optB88-vdW//rev-vdW-DF2 gives the dissociation of adsorbed CH3OH into adsorbed CH3O and H on Ir(211) with 1.6 preadsorbed Cp ligands per nm² (1.82 nm² cell) (remark: not checked against measurements) a ΔE of reaction with adsorbates at infinite separation of -0.73 eV.